[PBEsol] ordered LuMo₀.₅W₀.₅N₃ [R3]: alloy formation enthalpy from the R3c parent compounds LuWN₃ and LuMoN₃ = 2.218 meV/atom